Calculated properties

1. lanthanum yttrium oxide [P3m1, No. 156], under biaxial strain of +2% in the (0001) plane: PET-MAD-S 1.6 (machine-learned potential) min. optical phonon freq. at Γ (imag. as negative) 107.5 cm^-1
2. Zr3N2O3 [Cmcm, No. 63], -0.5% axial strain in the [001] direction: PBE0@PBE calculated band gap 5.1 eV
3. ordered Ga0.5Al1.5O3 [Pm, No. 6]: MACE-MPA-0 (machine-learned potential) average volume per atom 10 Å³/atom
4. Pd2Pt2GeSi3 [Pm, No. 6], -3.6% strain along the [100] axis, no transverse cell relaxation: DFT (r2SCAN) calculated band gap 0.0 eV